First-principles data

low-density non-crystalline InGaZnO4 (mass density 4.75 g/cm³), Ga atom (neighbours O at 1.79, 1.85 and 1.93 Å; nearest metal Zn at 2.92 Å; 1.85 Å from the defect) with the most spin in its sphere at an O vacancy (charge +1; the missing O was bonded to 1 In and 2 Ga; nearest metals Ga at 1.9 Å, In at 2.2 Å, Ga at 2.6 Å, Zn at 3.2 Å and Zn at 3.3 Å) | LAK on r2SCAN geometries (remark: not checked against measurements; a learned potential made the glass; the isotropic part lacks core polarization; this form is never the stable one in HSE06) | a_iso for ⁶⁹Ga 1147 MHz | smallest-magnitude principal component of the ⁶⁹Ga HFC tensor 1093 MHz | principal ⁶⁹Ga hyperfine coupling constant of intermediate magnitude 1097 MHz | largest-magnitude principal value of the ⁶⁹Ga hyperfine tensor 1251 MHz
amorphous In-Ga mixed oxide with a molar In-to-Ga ratio of 1:5, Ga atom (neighbours O at 1.90, 1.92, 1.97, 1.99 and 2.03 Å; nearest metal Ga at 2.85 Å; 4.62 Å from the defect) at interstitial H (charge 0; as unbonded H; nearest metals Ga at 2.2 Å, Ga at 2.9 Å, Ga at 3.0 Å, Ga at 3.1 Å and Ga at 3.1 Å) | HSE06 on r2SCAN geometries (remark: a learned potential made the glass; this method's Ga and In couplings were 30 to 70% too small in two measured radicals; the isotropic part lacks core polarization; this form is never the stable one in HSE06) | a_iso for ⁶⁹Ga 8.8 MHz | smallest-magnitude principal component of the ⁶⁹Ga HFC tensor 7.5 MHz | principal ⁶⁹Ga hyperfine coupling constant of intermediate magnitude 7.6 MHz | largest-magnitude principal value of the ⁶⁹Ga hyperfine tensor 11.4 MHz
amorphous InGaZnO_x (In/Ga/Zn molar ratio 1/4/1), Ga atom (neighbours O at 1.86, 1.91, 1.92, 1.94 and 1.98 Å; nearest metal Zn at 2.74 Å; 4.76 Å from the defect) at an O vacancy holding one H (charge 0; as H on metal; the missing O was bonded to 1 In and 3 Ga; nearest metals Ga at 1.8 Å, Ga at 2.0 Å, Ga at 2.4 Å, In at 2.5 Å and Ga at 3.3 Å) | LAK on r2SCAN geometries (remark: not checked against measurements; a learned potential made the glass; the isotropic part lacks core polarization; this form is never the stable one in HSE06) | a_iso for ⁶⁹Ga 46.1 MHz | smallest-magnitude principal component of the ⁶⁹Ga HFC tensor 43.0 MHz | principal ⁶⁹Ga hyperfine coupling constant of intermediate magnitude 43.4 MHz | largest-magnitude principal value of the ⁶⁹Ga hyperfine tensor 52.0 MHz
amorphous Ga-Zn oxide (Ga:Zn = 5:1), Ga atom (neighbours O at 1.87 and 1.87 Å; H at 1.68 Å; nearest metal Ga at 2.93 Å; 1.6 Å from the defect) with the most spin in its sphere at an O vacancy holding one H (charge 0; as H on metal; the missing O was bonded to 3 Ga; nearest metals Ga at 1.6 Å, Ga at 1.8 Å, Ga at 2.3 Å, Ga at 3.4 Å and Ga at 3.5 Å) | r2SCAN meta-GGA (remark: not checked against measurements; a learned potential made the glass; this method's Ga and In couplings were 30 to 70% too small in two measured radicals; the isotropic part lacks core polarization; this form is never the stable one in HSE06) | a_iso for ⁶⁹Ga 3980 MHz | smallest-magnitude principal component of the ⁶⁹Ga HFC tensor 3894 MHz | principal ⁶⁹Ga hyperfine coupling constant of intermediate magnitude 3900 MHz | largest-magnitude principal value of the ⁶⁹Ga hyperfine tensor 4147 MHz